First-principles data

1. KNiPO4 (Pna21): r2SCAN+U formation energy -2.20 eV atom⁻¹